DFT results

Calculations on an O atom (bonded to 2 Ga and 1 Zn; 2.39 Å from the defect) at an O vacancy with one H 2.2 Å away (charge -1; as H on metal; the missing O was bonded to 2 Ga and 1 Zn; the metals nearest to the vacant site are Ga at 1.4 Å, Ga at 1.6 Å, Zn at 2.4 Å, Ga at 2.7 Å and Zn at 3.1 Å) in amorphous oxide of Ga and Zn in the atomic ratio 5:1 with r2SCAN meta-GGA (remark: not checked against measurements; a learned potential made the glass; metals trap two of the electrons; without the cell's charged background, about 0.2 eV higher per unit of positive charge; with the core hole its sign may differ) yield an initial-state O 1s core-level binding energy shift relative to the O average in the defect-free film of -0.10 eV and an initial-state contribution to the O 1s binding energy shift, referenced to the same atom with no defect present of -0.11 eV.
With r2SCAN meta-GGA, we obtain for an O atom (bonded to 3 Ga; 2.72 Å from the defect) at an O vacancy holding one H (charge -1; as H on metal; the missing O was bonded to 3 Ga; nearest metals Ga at 1.7 Å, Ga at 1.8 Å, Ga at 2.2 Å, In at 3.2 Å and Ga at 3.4 Å) in amorphous oxide of In and Ga in the atomic ratio 1:5 (remark: not checked against measurements; a learned potential made the glass; metals trap two of the electrons, and in HSE06 such forms are almost never as stable as charge +1; without the cell's charged background, about 0.2 eV higher per unit of positive charge; with the core hole its sign may differ) an initial-state O 1s core-level binding energy shift relative to the O average in the defect-free film of 0.23 eV and an initial-state contribution to the O 1s binding energy shift, referenced to the same atom with no defect present of 0.18 eV.
Calculations on an O atom (bonded to 2 Ga and 2 Zn; 3.11 Å from the defect) at interstitial H (charge +1; as a hydroxyl; nearest metals Ga at 2.3 Å, Zn at 2.4 Å, Ga at 2.5 Å, Ga at 2.5 Å and Zn at 2.6 Å) in amorphous oxide of Ga and Zn in the atomic ratio 2:1 with r2SCAN meta-GGA (remark: not checked against measurements; a learned potential made the glass; without the cell's charged background, about 0.2 eV higher per unit of positive charge; with the core hole its sign may differ) yield an initial-state O 1s core-level binding energy shift relative to the O average in the defect-free film of 0.42 eV and an initial-state contribution to the O 1s binding energy shift, referenced to the same atom with no defect present of 0.15 eV.
Calculations on an O atom (bonded to 1 In, 1 Ga and 1 Zn; 3.20 Å from the defect) at an O vacancy holding one H (charge -1; as H on metal; the missing O was bonded to 2 Ga and 1 Zn; nearest metals Ga at 1.5 Å, Ga at 1.6 Å, Zn at 2.0 Å, Ga at 3.5 Å and Zn at 3.5 Å) in a-InGaZnO (In:Ga:Zn = 1:3:2) with r2SCAN meta-GGA (remark: not checked against measurements; a learned potential made the glass; metals trap two of the electrons, and in HSE06 such forms are almost never as stable as charge +1; without the cell's charged background, about 0.2 eV higher per unit of positive charge; with the core hole its sign may differ) yield an initial-state O 1s core-level binding energy shift relative to the O average in the defect-free film of -0.55 eV and an initial-state contribution to the O 1s binding energy shift, referenced to the same atom with no defect present of -0.03 eV.
With r2SCAN meta-GGA, we obtain for an O atom (bonded to 1 In and 2 Ga; to 2 In and 2 Ga without the defect; 3.12 Å from the defect) at interstitial H (charge +1; as a hydroxyl; nearest metals Ga at 2.3 Å, In at 2.7 Å, Ga at 3.1 Å, In at 3.3 Å and Ga at 3.3 Å) in amorphous oxide of In and Ga in the atomic ratio 1:2 (remark: not checked against measurements; a learned potential made the glass; without the cell's charged background, about 0.2 eV higher per unit of positive charge; with the core hole its sign may differ) an initial-state O 1s core-level binding energy shift relative to the O average in the defect-free film of 0.23 eV and an initial-state contribution to the O 1s binding energy shift, referenced to the same atom with no defect present of 0.12 eV.
With r2SCAN meta-GGA, we obtain for an O atom (bonded to 4 Zn; 3.75 Å from the defect) at an O vacancy (charge +2; the missing O was bonded to 1 Ga and 3 Zn; nearest metals Ga at 2.1 Å, Zn at 2.2 Å, Zn at 2.3 Å, Zn at 2.4 Å and Zn at 3.7 Å) in amorphous oxide of Ga and Zn in the atomic ratio 1:1 (remark: not checked against measurements; a learned potential made the glass; without the cell's charged background, about 0.2 eV higher per unit of positive charge; with the core hole its sign may differ) an initial-state O 1s core-level binding energy shift relative to the O average in the defect-free film of 0.81 eV and an initial-state contribution to the O 1s binding energy shift, referenced to the same atom with no defect present of 0.37 eV.